Simulation summary

TiN (#225), ordered alloy formed by replacing 1 out of every 8 Ti atoms with Fe, neutral Ti7FeN8 cell of symmetry Fm-3m | DFT (r2SCAN) (remark: good to about 1 Å³) | (V_alloy − V_host) per Fe atom: 0.0 Å^3